Calculated properties

We ran r2SCAN on BaPd₂SbP (I4/mmm) and found that its bulk modulus K is 77 GPa.
When K₂HgNpCl₆ (R3) is calculated with r2SCAN+rVV10 shifted to the HSE06 gap, the static refractive index n(0) is 1.71, the clamped-ion dielectric permittivity ε(∞) is 2.93, the optical constant n at 589 nm is 1.77, the birefringence Δn at long wavelengths is 0.012, the Δn at 589 nm is 0.020 and the direct optical absorption onset E_onset at 1 μm⁻¹ is 2.59 eV.
We ran r2SCAN on La₂Rh₃ZnAs₄ (P4̄m2) and found that its worst-axis ρ0λ is 30.1 ×10⁻¹⁶ Ω m².
We ran r2SCAN on Ca₃LaIr₂ (C2/m) and found that its single-crystal elastic constant C46 is -1.9 GPa.
When AgTa₃S₆ (P6₃/mcm) is calculated with r2SCAN, the ε′(633 nm) is 8.5 and the ε2 at 633 nm is 1.5.
We ran r2SCAN on Y₈FeGa₂ (C2/m) and found that its worst-axis ρ0λ is 38.2 ×10⁻¹⁶ Ω m² and its spin polarization of the current is 6 %.
We ran r2SCAN+U+rVV10 shifted to the HSE06 gap on TaVI₆ (P3̄1m) and found that its static refractive index n(0) is 2.57, its clamped-ion dielectric permittivity ε(∞) is 6.59, its optical constant n at 589 nm is 2.76, its birefringence Δn at long wavelengths is 0.156, its Δn at 589 nm is 0.428 and its direct optical absorption onset E_onset at 1 μm⁻¹ is 0.81 eV.
We ran r2SCAN on Ta5Rh4Pd (P4/mmm) and found that its bandgap calculated with spin–orbit coupling (SOC) is 0.00 eV.
When SrLa2In6 (P6/mmm) is calculated with r2SCAN, the G is 31.0 GPa, the E is 76.6 GPa, the Poisson's ratio is 0.23, the density ρ is 6.75 g cm⁻³, the bulk modulus under hydrostatic loading is 44.3 GPa and the universal elastic anisotropy index is 1.6.
When LaIr₆Sn₄ (P6̄m2) is calculated with r2SCAN, the plasma energy ħω_p is 2.72 eV, the square root of the mean-square Fermi velocity is 3.78 ×10⁵ m/s, the product of resistivity and mean free path is 27.6 ×10⁻¹⁶ Ω m², the minimum unscreened plasma frequency is 2.47 eV, the plasma frequency along the direction where it is highest is 3.16 eV and the figure of merit ρλ along the optimal transport axis is 21.0 ×10⁻¹⁶ Ω m².
We ran r2SCAN on EuCd₂P₂ (P3̄m1) and found that its single-crystal elastic constant C11 is 123 GPa, its single-crystal elastic constant C12 is 37.7 GPa, its single-crystal elastic constant C13 is 34.3 GPa, its single-crystal elastic constant C33 is 93.7 GPa, its single-crystal elastic constant C44 is 35.5 GPa and its single-crystal elastic constant C14 is 2.6 GPa.
We ran r2SCAN+rVV10 on alpha-GeSe (Pnma) and found that its effective electron mass in the a direction is 0.099 m₀, its me* along b is 1.2 m₀ and its c-axis electron effective mass is 1.3 m₀.
When ScTiNiCu (F4̄3m) is calculated with r2SCAN, the average Sc Bader charge is 1.53 e, the average Ti Bader charge is 1.25 e, the average Ni Bader charge is -1.53 e and the average Cu Bader charge is -1.24 e.
We ran r2SCAN on Ba3Cu2Ge4 (C2/m) and found that its interband ε2 averaged over 800–2500 nm is 18.
When RbLiAg₂Te₂ (C2/m) is calculated with HSE06, the calculated direct band gap is 1.31 eV, the bandgap calculated with spin–orbit coupling (SOC) is 1.14 eV and the calculated lowest direct bandgap including spin-orbit interaction is 1.18 eV.
We ran r2SCAN+rVV10 shifted to the HSE06 gap on Cs₃Hg₂Br₇ (Cmmm) and found that its static refractive index n(0) is 2.09, its clamped-ion dielectric permittivity ε(∞) is 4.35, its optical constant n at 589 nm is 2.37, its birefringence Δn at long wavelengths is 0.020, its Δn at 589 nm is 0.142 and its direct optical absorption onset E_onset at 1 μm⁻¹ is 1.77 eV.